crystal, symmetry, theory, result
O12OsSc6, R-3, DFT (r2SCAN), bulk modulus B_0 178 GPa
Li16Mn7MoO48Te8, R3, hybrid DFT (HSE06), theoretical band gap 0.14 eV